Task: estimate the r²SCAN result for the Va$_\text{Ag}^{×}$ defect in Pt$_{3}$Ag$_{2}$ in R-3m, no. 166 (supercell of 35 atoms).
Answer: mean outward displacement of first-shell atoms from the defect site -0.043 Å and maximum host-atom displacement 0.055 Å